{"formula": "(110)-oriented Hg1 Te1 surface", "sg": "F-43m", "case": "slab thickness = 11.5 Å", "xc": "HSE", "conduction band minimum below the vacuum level [eV]": 4.23, "experiment": "Hg1 Te1 (F-43m): electron affinity 5.5 eV"}
{"formula": "SnSi3", "sg": "Fmm2", "case": "(010) surface, 19.3 Å film, hydrogen-capped", "xc": "rSCAN", "conduction band minimum below the vacuum level [eV]": 3.87}
{"formula": "(11-20)-oriented O3 Zn1 Zr1 surface", "sg": "R3c", "case": "slab thickness = 7.9 Å", "xc": "GGA-PBEsol", "conduction band minimum below the vacuum level [eV]": 3.27}
{"formula": "In2 S1 Se1", "sg": "R3m", "case": "two-dimensional (2D) nanosheet, layer count 4", "xc": "PBE0@PBE", "remark": "doubtful", "conduction band minimum below the vacuum level [eV]": 4.09}
{"formula": "(11-20)-oriented Al1 B1 N2 surface", "sg": "P3m1", "case": "slab thickness = 5.7 Å", "xc": "PBEsol+D3(BJ)", "conduction band minimum below the vacuum level [eV]": 2.79}
{"formula": "S4 Se4 Si1 Sn3", "case": "two-dimensional (2D) nanosheet", "xc": "HSE06@PBE", "remark": "doubtful", "conduction band minimum below the vacuum level [eV]": 5.49}
{"formula": "Rb4PdPtC4", "sg": "C2/m", "case": "(010) surface, 5.3 Å film", "xc": "r²SCAN", "conduction band minimum below the vacuum level [eV]": 0.38}
{"formula": "ZrO2", "sg": "Pca21", "case": "(100) surface, 5.3 Å film", "xc": "GGA-PBEsol", "remark": "doubtful: the cells may differ in a second way, such as a distortion that only some of them made, so their differences needn't come from the stated change", "conduction band minimum below the vacuum level [eV]": 3.60, "experiment": "ZrO2 (phase not stated): electron affinity 2.4 eV"}
{"formula": "Bi2 Sb2 Se3 Te3", "case": "neutral Te-on-Se antisite (next to 3 Bi and 3 Sb) in a sheet, simulation box of 20 atoms", "xc": "revTPSS", "remark": "doubtful", "conduction band minimum below the vacuum level [eV]": 4.87}
{"formula": "ThGeTe", "sg": "I4/mmm", "case": "(100) surface, 4.2 Å film", "xc": "r²SCAN", "conduction band minimum below the vacuum level [eV]": 4.93}
{"formula": "Ga1 Sb1", "case": "thin film exposing the (110) face, ~11 Å thick", "xc": "GGA-PBE", "conduction band minimum below the vacuum level [eV]": 4.06}
{"formula": "(10-10)-oriented wurtzite AlAs surface", "sg": "P6_3mc", "case": "slab thickness = 6.9 Å", "xc": "rev-vdW-DF2", "conduction band minimum below the vacuum level [eV]": 3.90, "experiment": "AlAs (F-43m): electron affinity 3.5 eV (300 K)"}
{"formula": "Mo1 Se1 Te1", "sg": "Pnma", "case": "two-dimensional (2D) nanosheet, 1L", "xc": "HSE", "conduction band minimum below the vacuum level [eV]": 3.66}
{"formula": "(100)-oriented Ga1 In2 Sb3 surface", "sg": "I-4m2", "case": "slab thickness = 6.9 Å", "xc": "GGA-PBE", "conduction band minimum below the vacuum level [eV]": 4.35}
{"formula": "rhombohedral MoS2", "case": "two-dimensional (2D) nanosheet, 1L", "xc": "DFT-LDA", "conduction band minimum below the vacuum level [eV]": 4.29, "experiment": "MoS2 (P63/mmc): electron affinity 4 eV"}
{"formula": "1T-PtSe2", "sg": "P-3m1", "case": "two-dimensional (2D) nanosheet, layer count 2", "xc": "r2SCAN+D3(BJ)", "conduction band minimum below the vacuum level [eV]": 4.61}
{"formula": "(100)-oriented Li1 Sb1 Te2 surface", "sg": "P-42_1m", "case": "slab thickness = 7.3 Å", "xc": "rev-vdW-DF2", "conduction band minimum below the vacuum level [eV]": 4.36}
{"formula": "(110)-oriented GeS2-II surface", "case": "slab thickness = 9.8 Å", "xc": "HSE06@PBE", "conduction band minimum below the vacuum level [eV]": 4.29}
{"formula": "(111)-oriented Si surface", "case": "15.7 Å slab, dangling bonds saturated with H", "xc": "rSCAN", "conduction band minimum below the vacuum level [eV]": 3.82}
{"formula": "Mg2ZnO3", "sg": "Immm", "case": "(001) surface, 4.5 Å film", "xc": "HSE", "conduction band minimum below the vacuum level [eV]": 3.14}
{"formula": "β-GaSe", "case": "two-dimensional (2D) nanosheet, layer count 2", "xc": "HSE06@PBE", "conduction band minimum below the vacuum level [eV]": 3.60, "experiment": "GaSe (phase not stated): electron affinity 3.35 eV"}
{"formula": "(11-20)-oriented Al1 As1 Ga2 P2 surface", "sg": "P3m1", "case": "slab thickness = 3.9 Å", "xc": "GGA-PBE", "conduction band minimum below the vacuum level [eV]": 3.70}
{"formula": "S1 Sb1 Sc1 Se1 Te1", "case": "two-dimensional (2D) nanosheet", "xc": "GGA-PBE", "remark": "doubtful", "conduction band minimum below the vacuum level [eV]": 4.68}
{"formula": "(11-20)-oriented LiNbO3-type LiTaO3 surface", "case": "slab thickness = 5.1 Å", "xc": "r2SCAN+D3(BJ)", "conduction band minimum below the vacuum level [eV]": 2.15}